{"compound": "Sc3InN2", "space_group": "P63/mmc", "method": "DFT-r2SCAN", "Sc-projected ⟨ω_ph⟩ [cm-1]": 265, "In-projected ⟨ω_ph⟩ [cm-1]": 102, "N-projected ⟨ω_ph⟩ [cm-1]": 463}
{"compound": "C₅H₆O₄", "space_group": "P1̄", "method": "r2SCAN+rVV10", "C-projected ⟨ω_ph⟩ [cm-1]": 884, "H-projected ⟨ω_ph⟩ [cm-1]": 1649, "O-projected ⟨ω_ph⟩ [cm-1]": 502}
{"compound": "ZnCaBaAs₂", "space_group": "Cmc2₁", "method": "r2SCAN+rVV10", "Ba-projected ⟨ω_ph⟩ [cm-1]": 84, "Ca-projected ⟨ω_ph⟩ [cm-1]": 187, "Zn-projected ⟨ω_ph⟩ [cm-1]": 128, "As-projected ⟨ω_ph⟩ [cm-1]": 144}
{"compound": "Sr₂Mn₃H₂P₄O₁₆", "space_group": "P2₁/c", "method": "r2SCAN+U", "Sr-projected ⟨ω_ph⟩ [cm-1]": 120, "Mn-projected ⟨ω_ph⟩ [cm-1]": 185, "H-projected ⟨ω_ph⟩ [cm-1]": 1553, "P-projected ⟨ω_ph⟩ [cm-1]": 640, "O-projected ⟨ω_ph⟩ [cm-1]": 494}
{"compound": "PuB6", "space_group": "Pm-3m", "method": "DFT-r2SCAN", "Pu-projected ⟨ω_ph⟩ [cm-1]": 72, "B-projected ⟨ω_ph⟩ [cm-1]": 700}
{"compound": "YLu₇O₁₂", "space_group": "I2₁2₁2₁", "method": "DFT-r2SCAN", "Lu-projected ⟨ω_ph⟩ [cm-1]": 142, "Y-projected ⟨ω_ph⟩ [cm-1]": 209, "O-projected ⟨ω_ph⟩ [cm-1]": 423}
{"compound": "Sc₄SeS₂", "space_group": "R3̄m", "method": "DFT-r2SCAN", "Sc-projected ⟨ω_ph⟩ [cm-1]": 189, "Se-projected ⟨ω_ph⟩ [cm-1]": 158, "S-projected ⟨ω_ph⟩ [cm-1]": 284}
{"compound": "Pd₃Li₄KF₁₂", "space_group": "Im3̄", "method": "DFT-r2SCAN", "average phonon wavenumber [cm-1]": 278, "T_D derived from the average phonon frequency [K]": 534, "widest gap in the phonon density of states [cm-1]": 45, "energy of zero-point lattice vibrations [meV per atom]": 51.7, "mass-specific isochoric heat capacity at 298 K [J/g·K]": 0.687}
{"compound": "RuCa₂O₄", "space_group": "P2₁/c", "method": "DFT-r2SCAN", "Ca-projected ⟨ω_ph⟩ [cm-1]": 205, "Ru-projected ⟨ω_ph⟩ [cm-1]": 252, "O-projected ⟨ω_ph⟩ [cm-1]": 391}
{"compound": "IrSnSr₂O₆", "space_group": "P2₁/c", "method": "DFT-r2SCAN", "Sr-projected ⟨ω_ph⟩ [cm-1]": 138, "Sn-projected ⟨ω_ph⟩ [cm-1]": 214, "Ir-projected ⟨ω_ph⟩ [cm-1]": 190, "O-projected ⟨ω_ph⟩ [cm-1]": 397}
{"compound": "AlGeTe₃", "space_group": "P3̄1m", "method": "r2SCAN+rVV10", "Al-projected ⟨ω_ph⟩ [cm-1]": 215, "Ge-projected ⟨ω_ph⟩ [cm-1]": 193, "Te-projected ⟨ω_ph⟩ [cm-1]": 102}
{"compound": "Zn₄O₃S", "space_group": "I4̄2m", "method": "DFT-r2SCAN", "Zn-projected ⟨ω_ph⟩ [cm-1]": 173, "O-projected ⟨ω_ph⟩ [cm-1]": 429, "S-projected ⟨ω_ph⟩ [cm-1]": 303}
{"compound": "Ba₃SeF₃", "space_group": "R3̄", "method": "r2SCAN+rVV10", "Ba-projected ⟨ω_ph⟩ [cm-1]": 93, "Se-projected ⟨ω_ph⟩ [cm-1]": 118, "F-projected ⟨ω_ph⟩ [cm-1]": 193}
{"compound": "Y₃SbO₃", "space_group": "C2/m", "method": "DFT-r2SCAN", "Y-projected ⟨ω_ph⟩ [cm-1]": 168, "Sb-projected ⟨ω_ph⟩ [cm-1]": 108, "O-projected ⟨ω_ph⟩ [cm-1]": 380}
{"compound": "Ti₄P₃", "space_group": "I4̄3d", "method": "DFT-r2SCAN", "Ti-projected ⟨ω_ph⟩ [cm-1]": 216, "P-projected ⟨ω_ph⟩ [cm-1]": 309}
{"compound": "CaFr₂H₄", "space_group": "I4/mmm", "method": "DFT-r2SCAN", "Fr-projected ⟨ω_ph⟩ [cm-1]": 42, "Ca-projected ⟨ω_ph⟩ [cm-1]": 163, "H-projected ⟨ω_ph⟩ [cm-1]": 671}
{"compound": "MgMnP2O7", "space_group": "C2", "method": "r2SCAN+U", "Mg-projected ⟨ω_ph⟩ [cm-1]": 313, "Mn-projected ⟨ω_ph⟩ [cm-1]": 176, "P-projected ⟨ω_ph⟩ [cm-1]": 647, "O-projected ⟨ω_ph⟩ [cm-1]": 524}
{"compound": "LaCr2Al20", "space_group": "Fd-3m", "method": "DFT-r2SCAN", "La-projected ⟨ω_ph⟩ [cm-1]": 122, "Cr-projected ⟨ω_ph⟩ [cm-1]": 230, "Al-projected ⟨ω_ph⟩ [cm-1]": 239}
{"compound": "K4HgSb2", "space_group": "R-3m", "method": "r2SCAN+rVV10", "K-projected ⟨ω_ph⟩ [cm-1]": 94, "Hg-projected ⟨ω_ph⟩ [cm-1]": 64, "Sb-projected ⟨ω_ph⟩ [cm-1]": 86}
{"compound": "PtMgSi", "space_group": "Pnma", "method": "DFT-r2SCAN", "Mg-projected ⟨ω_ph⟩ [cm-1]": 214, "Pt-projected ⟨ω_ph⟩ [cm-1]": 93, "Si-projected ⟨ω_ph⟩ [cm-1]": 306}
{"compound": "Al₃O₄F", "space_group": "Cc", "method": "DFT-r2SCAN", "Al-projected ⟨ω_ph⟩ [cm-1]": 436, "O-projected ⟨ω_ph⟩ [cm-1]": 543, "F-projected ⟨ω_ph⟩ [cm-1]": 343}
{"compound": "GaCuTe₂", "space_group": "R3m", "method": "r2SCAN+rVV10", "Cu-projected ⟨ω_ph⟩ [cm-1]": 133, "Ga-projected ⟨ω_ph⟩ [cm-1]": 151, "Te-projected ⟨ω_ph⟩ [cm-1]": 115}
{"compound": "Mn2GeS4", "space_group": "Pnma", "method": "DFT-r2SCAN", "Mn-projected ⟨ω_ph⟩ [cm-1]": 134, "Ge-projected ⟨ω_ph⟩ [cm-1]": 208, "S-projected ⟨ω_ph⟩ [cm-1]": 242}
{"compound": "ScNa₄SbO₆", "space_group": "C2", "method": "DFT-r2SCAN", "Na-projected ⟨ω_ph⟩ [cm-1]": 221, "Sc-projected ⟨ω_ph⟩ [cm-1]": 286, "Sb-projected ⟨ω_ph⟩ [cm-1]": 233, "O-projected ⟨ω_ph⟩ [cm-1]": 425}
{"compound": "MoGa₂ScO₆", "space_group": "C2/c", "method": "r2SCAN+U", "Sc-projected ⟨ω_ph⟩ [cm-1]": 284, "Ga-projected ⟨ω_ph⟩ [cm-1]": 251, "Mo-projected ⟨ω_ph⟩ [cm-1]": 224, "O-projected ⟨ω_ph⟩ [cm-1]": 467}
{"compound": "Mg₄GeSi", "space_group": "R3̄m", "method": "DFT-r2SCAN", "Mg-projected ⟨ω_ph⟩ [cm-1]": 219, "Ge-projected ⟨ω_ph⟩ [cm-1]": 152, "Si-projected ⟨ω_ph⟩ [cm-1]": 254}
{"compound": "η-Mn₃N₂", "method": "DFT-r2SCAN", "Mn-projected ⟨ω_ph⟩ [cm-1]": 213, "N-projected ⟨ω_ph⟩ [cm-1]": 459}
{"compound": "CsTiF4", "space_group": "P4/nmm", "method": "r2SCAN+U", "Cs-projected ⟨ω_ph⟩ [cm-1]": 61, "Ti-projected ⟨ω_ph⟩ [cm-1]": 315, "F-projected ⟨ω_ph⟩ [cm-1]": 260}
{"compound": "Ca₃C₃Se", "space_group": "P6̄m2", "method": "DFT-r2SCAN", "Ca-projected ⟨ω_ph⟩ [cm-1]": 181, "C-projected ⟨ω_ph⟩ [cm-1]": 607, "Se-projected ⟨ω_ph⟩ [cm-1]": 129}
{"compound": "MoTeO6", "space_group": "R-3", "method": "DFT-r2SCAN", "Mo-projected ⟨ω_ph⟩ [cm-1]": 272, "Te-projected ⟨ω_ph⟩ [cm-1]": 248, "O-projected ⟨ω_ph⟩ [cm-1]": 449}
{"compound": "Cu₃AsSe₂S₂", "space_group": "Fmm2", "method": "DFT-r2SCAN", "Cu-projected ⟨ω_ph⟩ [cm-1]": 123, "As-projected ⟨ω_ph⟩ [cm-1]": 177, "Se-projected ⟨ω_ph⟩ [cm-1]": 149, "S-projected ⟨ω_ph⟩ [cm-1]": 246}
{"compound": "NiBSe₃", "space_group": "C2/m", "method": "r2SCAN+rVV10", "Ni-projected ⟨ω_ph⟩ [cm-1]": 248, "B-projected ⟨ω_ph⟩ [cm-1]": 593, "Se-projected ⟨ω_ph⟩ [cm-1]": 171}